Calculated properties

When an excess hydrogen atom in a-Ta50Si20N30 (single model, ground-state site, neighbours Ta (1.85 Å), Ta (1.85 Å), N (2.41 Å), ZPE not included) is calculated with PBEsol on rescaled r²SCAN geometries (remark: not checked against measurements; a learned potential made the glass), the solution energy per atom at the most stable site relative to H2 gas is -0.27 eV. When an O atom (bonded to 3 Ga; 3.41 Å from the defect) at an O vacancy (charge 0; the missing O was bonded to 3 Ga; nearest metals Ga at 1.5 Å, Ga at 1.6 Å, Ga at 2.8 Å, Ga at 3.1 Å and Ga at 3.7 Å) in amorphous Ga-Zn oxide (Ga:Zn = 5:1) is calculated with r²SCAN (remark: such values missed their lab check; a learned potential made the glass), the C_Q(¹⁷O) is 4.75 MHz and the η_Q is 0.48. When P trapped at a vacancy of Al in Ni3Al in Pm-3m (nearest neighbors of P: 12 Ni) is calculated with r²SCAN (remark: run without spin, though r2SCAN would give the crystal moments), the Bader charge on P is -0.29 e and the P Bader volume is 12.8 Å³. We ran LAK with a full core hole on r²SCAN geometries on an O atom (neighbours Ga at 1.90 Å (which has 4 O), Ga at 1.94 Å (4 O), Ga at 2.03 Å (6 O), In at 2.38 Å (6 O); 3.9 Å from the defect) at an O vacancy (charge +2; the missing O was bonded to 3 Ga; nearest metals Ga at 2.2 Å, Ga at 2.2 Å, Ga at 2.8 Å, Ga at 2.9 Å and Ga at 3.5 Å) in amorphous InGaO_x (In/Ga = 1/1) (remark: such values missed their lab check; a learned potential made the glass) and found that its shift in the O K-edge absorption threshold with respect to the same atom without the defect is 0.33 eV and its O K-edge XAS centroid shift vs. the same atom in the defect-free structure is -0.26 eV. We ran PBEsol ΔSCF on r²SCAN+rVV10 geometries on a C atom (in C6H16NSi; bonded to H, 2 C and N; one of 2 alike) of reacted SiH3(NiPr2) (split into C6H16NSi (on Ga and N) and H (on Ga)) on pristine GaN(10-10) (1.01 nm⁻² coverage) (remark: its lab check passed, but had no case like this; other products may be lower) and found that its C 1s core ionization energy (relative to the vacuum level of the surface with no adsorbate, calibrated using one experimental peak) is 291.46 eV. When the band of the O-H stretch of weakly hydrogen-bonded OH bonded to Si (2 modes per cell) at the reacting site after the step O-H* + SiMe3(NMe2) → O-SiMe3* + HNMe2 on hydroxylated α-cristobalite SiO2(101) (single silanols, 4.9 OH/nm²) (lateral cell size 1.6 nm²) is calculated with PBEsol (remark: the product may have lower forms), the average bond length for the stretching mode is 0.977 Å. We ran r²SCAN+rVV10 on polar o-Hf0.25Zr0.75O2 with 6.25% of the cations replaced by Y and 1.56% of the O sites left vacant as compensation (zero stress, single Zr23Hf7Y2O63 SQS, homogeneous polarization switching via the tetragonal phase) and found that its cell volume per cation at the saddle point is 34.04 Å³ and its computed band gap (at the transition state) is 4.16 eV. We ran TASK on Sn_Ga point defect close to the interface of amorphous HfO2 on amorphous InGa3Zn2O8 (at a depth of 2.6 Å in amorphous InGa3Zn2O8 from interface 1, 4-fold coordinated by O) (remark: one site in one model; shallow levels aren't counted) and found that its stable defect charge from VBM to CBM of amorphous InGa3Zn2O8 is 1 e. When a Pt monomer at a close-packed step on Ir(100) is calculated with r²SCAN+rVV10 (remark: this method missed its lab check on metal adatoms), the adsorption energy of the adatom attached to the step from the lower terrace, free-atom reference (negative = bound) is -6.484 eV. We ran r²SCAN+rVV10 on an isolated Ta adatom at the B-type step (triangular microfacet) on Co(0001) and found that its relative energy of the lower-edge step site (terrace = 0) is -0.793 eV. When the reaction Al(CH3CH(CH2)CH3)Cl* → AlCl* + CH3CH(CH2)CH3* on Al/Cu-terminated η2-CuAl(001) (axes b < c < a) is calculated with harmonic transition-state theory on r²SCAN+rVV10//rev-vdW-DF2 (remark: the same calculation in rev-vdW-DF2 missed its lab check on barriers; the saddle has no imaginary mode on a rigid slab), the log10 k_f(200 °C) in s⁻¹ is 4.6, the log10 k_f(300 °C) in s⁻¹ is 6.0, the log10 k_f(400 °C) in s⁻¹ is 7.0 and the 300 °C reverse rate constant per site at unit coverages, log10(k/s⁻¹) is 6.9. We ran r²SCAN+rVV10 on the reaction AlCl3(g) + NH2* → NH(AlCl2)* + HCl(g) (exchange with a surface group; the two bonds swap partners) at a surface Al atom on AlN(0001) with co-adsorbed H on surrounding sites (θ_H = 0.75 ML, neighbouring Al site occupied by H, cell area 1.00 nm²) (remark: not checked against measurements; the surface rearranged as it relaxed) and found that its reaction energy from separated reactants to separated products is -0.61 eV.